Formula, System, Theory, Remark, Arrhenius activation energy of molecular desorption (250 °C) [eV], Log10 of the rate constant of molecular desorption in s⁻¹ (150 °C), Log10 of the rate constant of molecular desorption in s⁻¹ (250 °C), Log10 of the rate constant of molecular desorption in s⁻¹ (350 °C), Log10 of the rate constant of molecular desorption in s⁻¹ (450 °C)
a-SiO2 (4.1 OH/nm²), "bis(cyclopentadienyl)dimethylhafnium adsorbed, surface cell area 1.45 nm²", transition-state theory on rev-vdW-DF2//r2SCAN+rVV10, not checked against measurements; one patch of a glass that a learned potential made; the slab has a lower form, 0.96, 6.6, 8.9, 10.3, 11.4